{"compound": "ZnInGaO4 (indium gallium zinc oxide)", "space_group": "R3m", "system": "antimony-on-gallium substitution (Sb(Ga)), ordered model, q = +2", "method": "hybrid DFT (HSE06)", "remark": "its small supercell probably lowers the symmetry", "distance from Sb to O (the 3 nearest O) [Å]": 1.91, "stretching force constant between Sb and O (the 3 nearest O) [eV/Å²]": 19.5, "distance from Sb to O (the 4th to 5th nearest O) [Å]": 1.94, "stretching force constant between Sb and O (the 4th to 5th nearest O) [eV/Å²]": 15.6}